We ran PBE0 on CNa2O7PSc (P21/m) and found that its mean atomic volume is 13 Å³/atom.

When NdOSbZn (P4/nmm) is calculated with HSE06 with spin-orbit coupling where it matters, over all directions (remark: without spin-orbit coupling), the electron band mass is 0.20 m_e.